Calculated properties

Q: What does DFT-r2SCAN give for NbGaO4 (space group I41/a, No. 88)?
A: The shear modulus is 72.3 GPa and the Young's modulus is 196 GPa.

Task: estimate the DFT-r2SCAN result for Zn4Co3 (space group R-3m, No. 166).
Answer: shear modulus 46 GPa and Young's modulus 125 GPa

Task: estimate the DFT-r2SCAN result for MnSr3Ge4As2 (space group P-3m1, No. 164).
Answer: shear modulus 21 GPa and Young's modulus 55 GPa

Task: estimate the r2SCAN+U result for HgNi3O4 (space group P63/mmc).
Answer: shear modulus 33 GPa and Young's modulus 93 GPa

Q: What does r2SCAN+U give for WVCa2O6 (space group P21/c, No. 14)?
A: The shear modulus is 92 GPa and the Young's modulus is 234 GPa.

Q: What does DFT-r2SCAN give for Al4TaNb3O16 (space group P2)?
A: The shear modulus is 99 GPa and the Young's modulus is 259 GPa.

Task: estimate the DFT-r2SCAN result for Mn3La5N8 (space group Pmmm, No. 47).
Answer: shear modulus 86 GPa and Young's modulus 216 GPa

Q: What does r2SCAN+U give for V2NbO6 (space group P1, No. 1)?
A: The shear modulus is 73 GPa and the Young's modulus is 187 GPa.

Task: estimate the r2SCAN+U result for Cu2CeO4 (space group I41/a, No. 88).
Answer: shear modulus 60 GPa and Young's modulus 161 GPa

Q: What does DFT-r2SCAN give for TiCr8ZnCu2S16 (space group P-4m2, No. 115)?
A: The shear modulus is 43 GPa and the Young's modulus is 111 GPa.

Q: What does DFT-r2SCAN give for MgSi2CN2 (space group Cc, No. 9)?
A: The shear modulus is 133 GPa and the Young's modulus is 328 GPa.

Task: estimate the DFT-r2SCAN result for IrRhMn (space group P4/mmm, No. 123).
Answer: shear modulus 138 GPa and Young's modulus 346 GPa